DFT results

| Crystal | Symmetry | Method | Calculated band gap Eg [eV] |
|---|---|---|---|
| orthorhombic Cu2CdSnTe4 | Ama2, no. 40 | hybrid DFT (HSE06) | 0.45 |
| Ti2Se | P63/mmc | r²SCAN+SOC | 0.00 |